At the mBEEF level, Ta5Fe in P4/mmm shows an electronic DOS in a window of about ±0.2 eV centered on the Fermi energy of 0.893 states/eV per atom, a spin polarization around the Fermi energy of 5.44 % and a maximum local spin moment of 1.633 μ_B.